We ran r2SCAN on Cu2HgSnS4 (I-42m) and found that its energy of formation is -0.41 eV per atom.

When Cd₆S₄SeTe (Cm) is calculated with SevenNet-0 (machine-learned potential), the energy of formation is -0.60 eV per atom.

We ran r2SCAN on Cd₂OSe (Pnma) and found that its energy of formation is -0.89 eV per atom.

We ran rev-vdW-DF2 on Al₂Ga₂S₃Se₂Te (P1) (remark: doubtful: it includes the strain energy of another functional's geometry) and found that its energy of formation is -0.76 eV per atom.

When Ge₆STe₅ (P3̄m1) is calculated with r2SCAN, the energy of formation is 0.00 eV per atom.

When MgSe₂Te₃Zn₄ (P1) is calculated with MACE-MPA-0 (machine-learned potential), the energy of formation is -0.65 eV per atom.

We ran r2SCAN+D3(BJ) on MgZn₃S₄ (magnesium zinc sulfide) (P4̄m2) (remark: doubtful: it includes the strain energy of another functional's geometry) and found that its energy of formation is -1.19 eV per atom.

When Mg2La3In (P4/mmm) is calculated with r2SCAN+rVV10, the energy of formation is -0.28 eV per atom.

We ran r2SCAN+D3(BJ) on AlNb₄O₁₆Sb₃ (P1) (remark: doubtful: it includes the strain energy of another functional's geometry) and found that its energy of formation is -2.41 eV per atom.

We ran SCAN on KAuSe₂ (potassium gold selenide) (P4/mbm) and found that its energy of formation is -0.74 eV per atom.

We ran r2SCAN+rVV10 on RbKAgAs (rubidium potassium silver arsenide) (P2₁/m) and found that its energy of formation is -0.47 eV per atom.

When Ta2WAl (P4/mmm) is calculated with r2SCAN, the energy of formation is -0.15 eV per atom.

We ran r2SCAN on the Sc-Zn-Al-In compound Sc₆Zn₂Al₃In (I4mm) and found that its energy of formation is -0.48 eV per atom.

We ran optPBE-vdW on AuBa₂IO₂ (R3̄m) and found that its energy of formation is -2.16 eV per atom.

We ran LDA on the La-Pd-Zn compound LaPd₄Zn (Cmmm) and found that its energy of formation is -0.70 eV per atom.

When LaFeCoP2 (I-4m2) is calculated with MACE-MPA-0 (machine-learned potential), the energy of formation is -1.00 eV per atom.

When KRhSe₂ (potassium rhodium selenide) (P3̄m1) is calculated with HSE06 (remark: doubtful: it includes the strain energy of another functional's geometry), the energy of formation is -0.93 eV per atom.

We ran SCAN on the Ir-Cu-Sn compound IrCuSn₄ (P4/mmm) (remark: doubtful: it includes the strain energy of another functional's geometry) and found that its energy of formation is -0.13 eV per atom.

We ran PBEsol on WMo₅C₆ (tungsten molybdenum carbide) (P6̄m2) and found that its energy of formation is -0.23 eV per atom.

When Hf₄NbMoC₆ (hafnium niobium molybdenum carbide) (C2/m) is calculated with r2SCAN+rVV10+SOC, the energy of formation is -0.90 eV per atom.

When Ge₂MoNb₃Si₂ (Pmm2) is calculated with LDA, the energy of formation is -0.30 eV per atom.

When the Sc-Zr-Cu compound ScZr₄Cu (P4/mmm) is calculated with vdW-DF2 (remark: doubtful: it includes the strain energy of another functional's geometry), the energy of formation is -0.04 eV per atom.

We ran SOGGA11 on the Ag-Sn compound Ag₂Sn (C2/c) and found that its energy of formation is -0.08 eV per atom.

When Nb₄S₇Te (P3m1) is calculated with r2SCAN+D3(BJ), the energy of formation is -1.15 eV per atom.

We ran r2SCAN+rVV10 on the W-Fe compound W₃Fe (Cmmm) and found that its energy of formation is 0.12 eV per atom.

We ran AM05 on the Ag-Pd-Pt compound Ag₂PdPt₅ (Amm2) and found that its energy of formation is 0.05 eV per atom.

When AuAgF₆ (gold silver fluoride) (R3̄) is calculated with WC (remark: doubtful: it relaxed to a cell whose proportions differ from the given one's by over 8%), the energy of formation is -1.12 eV per atom.

We ran SevenNet-0 (machine-learned potential) on VIr7 (Fm-3m) and found that its energy of formation is -0.21 eV per atom.

We ran HSE06 on Ti₃ZnO (titanium zinc oxide) (P6₃/mmc) and found that its energy of formation is -1.13 eV per atom.

When the Pt-In-Cu compound Pt₃In₂Cu (P3̄m1) is calculated with PET-OMAD-S (machine-learned potential), the energy of formation is -0.15 eV per atom.

We ran PET-OMat-S+D3(BJ) (machine-learned potential) on PbMg4Se5 (Imm2) and found that its energy of formation is -1.02 eV per atom.

We ran r2SCAN on AsBGaSb (Pmm2) and found that its energy of formation is 0.10 eV per atom.